r²SCAN+rVV10 predicts that a neutral iridium antisite on the hafnium site (IrHf) (site 1 of 3) in Hf6Ir5Rh (P-1) (24-site supercell, all Δμ = 0 relative to the elemental phases) (remark: doubtful: it includes the strain energy of another functional's geometry) has a ΔEf of 3.18 eV.
HSE predicts that an indium substitutional on silicon (InSi) in AuLuSi (P-6m2) (1 in every 8 substituted) has a density of states N(E) averaged over approximately EF ± 0.4 eV of 0.140 states/eV per atom.
SCAN+rVV10 predicts that the (010) FeSbSe surface (P2_1/c) (12.1 Å thick film) has an electron affinity (EA) of 4.64 eV.
r²SCAN+rVV10 predicts that a neutral Pt interstitial in Sr3NiPtO6 (R-3c) (44-atom cell) has a total spin magnetic moment of the cell of 8 Bohr magnetons and a highest spin moment of any atom of 1.646 Bohr magnetons.
LDA predicts that a gold substitutional on zinc (AuZn) in Al2CaPtZn (I4mm) (1 in every 9 substituted) (remark: doubtful: it includes the strain energy of another functional's geometry) has a substitution energy of -0.92 eV.
optB88-vdW predicts that MoSi2-type PdTi2 (I4/mmm) has a density of states N(E) averaged over approximately EF ± 0.4 eV of 0.801 states/eV per atom.
HSE predicts that Pb2MoO5 (I4mm) has a strong optical absorption onset E_onset at 10 μm⁻¹ of 3.480 eV, a reflectivity at 589 nm of 15.78 %, a refractive index at 589 nm of 2.318, an absorption index k at 589 nm of 0.000, a refractive index at 193 nm of 2.550 and an absorption index k at 193 nm of 1.279. As measured, Pb2MoO5 (C2/m) has a refractive index of 2.226 (mean index).
HSE predicts that a (010)-oriented surface of Sc2Te3 (scandium sesquitelluride) (C2/m) (6.1 Å thick film) has an E_vac − E_VBM of 5.25 eV.
r²SCAN predicts that the (101) CuMg4Ni surface (P4/mcc) (6.0 Å thick film) has a density of states N(E) averaged over approximately EF ± 0.2 eV of 0.550 states/eV per atom.
r²SCAN gives the (11-20) AuPt2Sr6 surface (P-31m) (7.4 Å thick film) a mean NN distance of 2.925 Å, a slab thickness between the outermost nuclei of 5.752 Å and a shortest nearest-neighbor distance of 2.870 Å.
GAM gives a manganese substitutional on vanadium (Mn_V) in α-divanadium pentoxide (Pmmn) (25% Mn doping) a total spin magnetic moment of the cell of 2 Bohr magnetons and a highest spin moment of any atom of 2.034 Bohr magnetons.
LDA predicts that ordered Ge1.5Si1.5C (Pm) has a density of states N(E) averaged over approximately EF ± 0.4 eV of 0.174 states/eV per atom.
GAM predicts that an arsenic substitutional on oxygen (AsO) (site 2 of 2) in HgNaO4P (Cmcm) (1 in every 16 substituted) has a total spin magnetic moment of the cell of 1 Bohr magnetons and a highest spin moment of any atom of 0.394 Bohr magnetons.
HSE06+D3(BJ) gives a silicon substitutional on tin (SiSn) (site 2 of 4) in ordered Sn0.8Ge0.2S0.8Se1.2 (P3m1) (1 in every 12 substituted) (remark: doubtful: it includes the strain energy of another functional's geometry) a substitution energy of 0.01 eV.
HSE gives an aluminum substitutional on zinc (AlZn) in ordered Cd0.75Zn0.25S0.25Se0.75 (Amm2) (1 in every 4 substituted) a calculated largest Eg near the Fermi energy of 1.645 eV and a calculated energy of the lowest unoccupied state relative to the highest occupied state of 0.000 eV.
HSE predicts that BaCu2GaS4 (I-42m) has a calculated band-gap energy of 0.00 eV.